Simulation summary

r2SCAN meta-GGA gives C2FeMnO6 (R-3) ((1,1) superlattice) (remark: not the ground state) a total magnetic moment per atom of 0.90 μ_B/atom.
DFT (PBE) gives CoRh (P4/mmm) ((3,3) superlattice) a total magnetic moment per atom of 0.90 μ_B/atom.
r2SCAN meta-GGA gives FePdNi2 (P4/mmm) a total magnetic moment per atom of 1.27 μ_B/atom.
DFT-LDA gives CeCu2GeSi (I4mm) a total magnetic moment per atom of 0.08 μ_B/atom.
DFT (PBE) predicts that B2CoFe (Pmn2_1) has a total magnetic moment per atom of 0.28 μ_B/atom.
WC gives strontium manganese trioxide (P6_3/mmc) a total magnetic moment per atom of 0.60 μ_B/atom.
DFT-LDA gives a two-dimensional structure of chromium diselenide (two monolayers stacked with a 180° twist, selenium above selenium) a total magnetic moment per atom of 0.71 μ_B/atom.
DFT-LDA predicts that a two-dimensional structure of BrClNi (parallel-stacked bilayer, Cl on top of Ni) has a total magnetic moment per atom of 0.67 μ_B/atom.
DFT-LDA gives a sheet of VTe2 (two layers, turned 180°, Te over Te) a total magnetic moment per atom of 0.05 μ_B/atom.
DFT (PBE) gives NiPd (P4/nmm) ((2,2) superlattice) a total magnetic moment per atom of 0.48 μ_B/atom.
DFT (PBEsol) gives PrSbTe (P4/nmm) a total magnetic moment per atom of 0.64 μ_B/atom.
DFT (PBE) gives Cu2MnSnSe2S2 (P-421m) (2 + 2 superlattice) a total magnetic moment per atom of 0.61 μ_B/atom.